We ran optB86b-vdW on ScNiGa5 (P4/mmm) and found that its density of states within about 0.2 eV of the Fermi level is 0.367 states/eV per atom.
When MoCu (Pmma) is calculated with r2SCAN+SOC, the density of states within about 0.2 eV of the Fermi level is 0.684 states/eV per atom and the mean Fermi velocity is 3.928 10⁵ m/s.